Computed values

At the r2SCAN level, a substitutional Sn impurity at the Ta site in cubic Laves phase TaCr₂ (1 in 8) shows a substitution energy E_sub of 0.7 eV.

According to SevenNet-l3i5+D3(BJ) (machine-learned potential), a substitutional C impurity at the N site (site 1 of 2) in CaSiN₂ (calcium silicon nitride) in #33 (1 in 16) has a substitution energy E_sub of 3.5 eV.

According to PBEsol, a substitutional Ca impurity at the Sr site in SrPtPd₂As in #12 (1 in 6) has a substitution energy E_sub of 0.0 eV.

According to PBEsol, a substitutional C impurity at the N site in Ti₆N in #162 (1 in 4) has a substitution energy E_sub of 2.5 eV.

According to PET-OMAD-S+D3(BJ) (machine-learned potential), a substitutional P impurity at the Te site (site 1 of 5) in Cd₅ZnSeTe₅ in #8 (1 in 15) has a substitution energy E_sub of 0.9 eV.

According to PBEsol, Sn substituting for Ge in La5Rh2Ge in Fmmm (1 in 4) has a substitution energy E_sub of 0.0 eV.

According to SCAN+rVV10, Ni substituting for Cr in C11b Cr2Al in I4/mmm (1 in 18) (remark: doubtful: it includes the strain energy of another functional's geometry) has a substitution energy E_sub of -0.6 eV.

At the LDA level, a substitutional Bi impurity at the Ni site in NiSi₂ (nickel disilicide) in #225 (1 in 16) (remark: doubtful: it includes the strain energy of another functional's geometry) shows a substitution energy E_sub of 6.4 eV.

At the r2SCAN level, a substitutional In impurity at the Pt site in MnP-type platinum monosilicide (1 in 16) (remark: doubtful) shows a substitution energy E_sub of 3.6 eV.

According to rVV10, a substitutional Cd impurity at the Li site in LiScHf₂O₆ in #146 (1 in 4) (remark: doubtful: it includes the strain energy of another functional's geometry) has a substitution energy E_sub of 4.5 eV.

At the PET-OMat-S (machine-learned potential) level, a substitutional Pb impurity at the Y site in fergusonite yttrium orthoniobate in #15 (1 in 4) shows a substitution energy E_sub of 7.7 eV.

At the MACE-MPA-0 (machine-learned potential) level, Hg substituting for In (site 3 of 4) in In4Sn3O12 in P1 (1 in 8) shows a substitution energy E_sub of 3.8 eV.

At the r2SCAN+rVV10 level, V substituting for Zr in ZrTi2NiSi4 in Pm (1 in 4) shows a substitution energy E_sub of 1.2 eV.

At the MS-B86bl level, a substitutional Ta impurity at the Hf site (13-fold site) in Hf₃Te₂ in #139 (1 in 15) (remark: doubtful: it includes the strain energy of another functional's geometry) shows a substitution energy E_sub of 0.8 eV.

At the PBEsol level, a substitutional Se impurity at the S site in Sc₂S in #186 (1 in 8) shows a substitution energy E_sub of 0.9 eV.

According to r2SCAN+rVV10, a substitutional Te impurity at the Sb site (site 4 of 5) in Ga₃Al₃PSb₅ in #25 (1 in 10) (remark: doubtful) has a substitution energy E_sub of 0.4 eV.